Computed values

Formula  Symmetry  Case  experiment  Method  Remark  Result
Mo  Im-3m  under a constant hydrostatic pressure of 4 GPa  Mo (Im-3m) at ambient pressure: a = 3.14 Å  RPBE  -  a-axis lattice constant 3.159 Å
TiO2 in the anatase structure with Ti-site substitution of 3 Hf per 8 f.u.  -  one quasi-random cell, stress-free, space group P2, the ideal anatase cell's axes a ≤ b  -  r²SCAN+rVV10  not checked against measurements  cell parameter a 3.849 Å; unit cell parameter b 3.849 Å; cell parameter along the c axis 9.953 Å; formula-unit volume 36.87 Å^3; largest absolute difference between a cell angle and 90° 0.1 degrees
Be-doped wurtzite Zn0.67Mg0.33O with Be on 8.33% of cation sites  -  stress-free, one quasi-random Zn28Mg16Be4O48 cell  -  r²SCAN+rVV10  not checked against measurements  unit-cell parameter a 3.195 Å; unit-cell edge c 5.081 Å
wurtzite GaN with B on 4.17% of the cation sites  -  (0001) film at 0% biaxial strain, one quasi-random Ga46B2N48 cell  -  r2SCAN meta-GGA  not checked against measurements  unit-cell parameter a 3.158 Å; unit-cell edge c 5.144 Å